Computed values

a learned potential, on a structure that the potential relaxed and DFT didn't run on YBeH2BO5 (space group Pc) finished: volume by a learned potential, on a structure that it relaxed and DFT didn't = 8.04 Å³ per atom, formation energy by a learned potential, on a structure that it relaxed and DFT didn't = -2.674 eV per atom, energy above rivals by a learned potential, on a structure that it relaxed and DFT didn't = 53 meV per atom
r2SCAN with spin-orbit coupling in second variation run on Pt₄Co₃Sb (space group P4/mmm) finished: orbital moment of the most magnetic atom in r2SCAN = 0.042 μB
DFT-PBEsol run on Co₃CrZr₄As₄ (space group Pm) finished: magnetic moment = 0.0 μB/atom
r2SCAN+U+rVV10 run on CuAgK₂F₆ (space group P2₁/c) finished: largest altermagnetic splitting = 0.30 eV, mean altermagnetic splitting = 0.052 eV, lead of the best altermagnetic order over the best other = 7.6 meV per magnetic atom